According to r2SCAN+rVV10, 3R-WS2 in R3m has a volumetric mass density of 7.58 g/cm^3, a formation energy with respect to competing phases of -915 meV/atom and an E_coh per atom of 5.77 eV per atom. When WS2 (R3m) is measured, the density is 7.73 g/cm³ (3R). When WS2 (P63/mmc) is measured, the cohesive energy is 5.78 eV per atom.